With r2SCAN+D3(BJ)-ATM, we obtain for neutral V_{Ca} (site 2 of 2) in ordered Ba0.25Ca0.75Se (P4/mmm) (calculated in a cell of 32 atoms) (remark: doubtful: the moment doesn't fit the electron count, so bands are partly filled on this k-mesh) a net spin magnetisation per cell of 1.482 Bohr magnetons and a largest on-site spin moment of 0.270 Bohr magnetons.
Calculations on Sc substituting for Sn in Sn2TiO4 (P42/mbc) (1 in 8) with DFT-LDA (remark: doubtful) yield a net spin magnetisation per cell of 0.190 Bohr magnetons and a largest on-site spin moment of 0.070 Bohr magnetons.
With r2SCAN+rVV10, we obtain for Ni_{Cu} in chalcopyrite CuBS2 (sublattice concentration 1/8) a net spin magnetisation per cell of 1 Bohr magnetons and a largest on-site spin moment of 0.770 Bohr magnetons.
Calculations on neutral V_{Ge} (site 2 of 2) in YGe2TaO8 (I-4m2) (calculated in a cell of 36 atoms) with DFT (PBEsol) yield a net spin magnetisation per cell of 4.001 Bohr magnetons and a largest on-site spin moment of 0.588 Bohr magnetons.
With WC, we obtain for Sn_{Al} (site 2 of 2) in LiAgAl2Se4 (I-4) (sublattice concentration 1/8) (remark: doubtful) a net spin magnetisation per cell of 0.021 Bohr magnetons and a largest on-site spin moment of 0.003 Bohr magnetons.
Calculations on P_{O} in cubic BaZrO3 (x_P = 4.17%) with PBEsol+SOC yield a net spin magnetisation per cell of 1 Bohr magnetons, a largest on-site spin moment of 0.303 Bohr magnetons and a maximum magnitude of the site-projected orbital moment of 0.002 Bohr magnetons.
Calculations on neutral V_{Pb} in Sr2CaPbTe4 (P2/m) (calculated in a cell of 32 atoms) with r2SCAN meta-GGA (remark: doubtful: the moment doesn't fit the electron count, so bands are partly filled on this k-mesh) yield a net spin magnetisation per cell of 1.623 Bohr magnetons and a largest on-site spin moment of 0.107 Bohr magnetons.
Calculations on neutral Mg_{Si} (site 1 of 2) in MgSiO3 (Imm2) (calculated in a cell of 30 atoms) with DFT (PBEsol) (remark: doubtful: the moment doesn't fit the electron count, so bands are partly filled on this k-mesh) yield a net spin magnetisation per cell of 1.459 Bohr magnetons and a largest on-site spin moment of 0.221 Bohr magnetons.
With r2SCAN meta-GGA, we obtain for Ta_{Ti} in Ti2Si3C5 (I-4m2) (sublattice concentration 1/10) (remark: doubtful) a net spin magnetisation per cell of 0.111 Bohr magnetons and a largest on-site spin moment of 0.007 Bohr magnetons.
With DFT (PBEsol), we obtain for a neutral Hf-on-Co antisite in HfCoP (Pnma) (24-atom cell) (remark: doubtful) a net spin magnetisation per cell of 0.483 Bohr magnetons and a largest on-site spin moment of 0.106 Bohr magnetons.
With DFT-LDA, we obtain for neutral V_{Ga} (site 1 of 2) in InGa2AlP4 (P3m1) (calculated in a cell of 32 atoms) a net spin magnetisation per cell of 0.900 Bohr magnetons and a largest on-site spin moment of 0.140 Bohr magnetons.
With rVV10, we obtain for S_{Br} in YHBrI (P6_3mc) (sublattice concentration 1/8) (remark: doubtful) a net spin magnetisation per cell of 0.402 Bohr magnetons and a largest on-site spin moment of 0.127 Bohr magnetons.
With r2SCAN meta-GGA, we obtain for Ge substituting for P (next to 4 In) in InGaPAs (P-4m2) (1 in 8) (remark: doubtful) a net spin magnetisation per cell of 0.266 Bohr magnetons and a largest on-site spin moment of 0.065 Bohr magnetons.
With r2SCAN+rVV10, we obtain for Al_{Zn} (next to 4 Ir and 4 Zn) in TaIrZn2 (F-43m) (sublattice concentration 1/16) (remark: doubtful: the moment doesn't fit the electron count, so bands are partly filled on this k-mesh) a net spin magnetisation per cell of 0.583 Bohr magnetons and a largest on-site spin moment of 0.055 Bohr magnetons.
With r2SCAN+D3(BJ), we obtain for Bi_{Si} in Ba2CuSi2O7 (P-42_1m) (sublattice concentration 1/8) a net spin magnetisation per cell of 5 Bohr magnetons and a largest on-site spin moment of 0.709 Bohr magnetons.
With r2SCAN meta-GGA, we obtain for Re_{Sb} (next to 6 Se) in Sb2Se2Te (R3m) (x_Re = 12.5%) a net spin magnetisation per cell of 2 Bohr magnetons and a largest on-site spin moment of 1.243 Bohr magnetons.